1. α-cristobalite SiO2(101) surface with 4.9 single silanol groups per nm², band of the Si-O stretch of O bonded to Ga and Si (mixed with the Ga-O stretch of O bonded to Ga and Si; one mode per cell) at the reacting site after the step Ga-O-H* + HfCl4 → Ga-O-HfCl3* + HCl (earlier: GaMe3 binds at O-H and loses Me as CH4, then H2O replaces the grafted group's Me with OH, releasing CH4 (twice)), computational cell 1.6 nm² in area: PBEsol (remark: not checked against measurements; another conformer than in r2SCAN+rVV10; the product may have lower forms; rough, from few k-points) infrared intensity (per cell, summed over both in-plane directions) 120 km/mol